Computed values

- Ag3Zn4Al2 in C2/m: r²SCAN ratio of absorption cross-section to particle volume for a small sphere suspended in water at wavelengths of 400 to 700 nm 11 μm²/μm³, ratio of absorption cross-section to particle volume for a small sphere suspended in water at wavelengths of 700 to 1350 nm 2.0 μm²/μm³
- orthorhombic Ca-Pd-Ag compound Ca4PdAg3 in Pmm2: r²SCAN ratio of absorption cross-section to particle volume for a small sphere suspended in water at wavelengths of 400 to 700 nm 39 μm²/μm³, ratio of absorption cross-section to particle volume for a small sphere suspended in water at wavelengths of 700 to 1350 nm 6.4 μm²/μm³
- orthorhombic CSbTa3 in Cmcm: r²SCAN ratio of absorption cross-section to particle volume for a small sphere suspended in water at wavelengths of 400 to 700 nm 13 μm²/μm³, ratio of absorption cross-section to particle volume for a small sphere suspended in water at wavelengths of 700 to 1350 nm 5.0 μm²/μm³
- B2 AlIr in Pm-3m: r²SCAN ratio of absorption cross-section to particle volume for a small sphere suspended in water at wavelengths of 400 to 700 nm 16 μm²/μm³, ratio of absorption cross-section to particle volume for a small sphere suspended in water at wavelengths of 700 to 1350 nm 6.3 μm²/μm³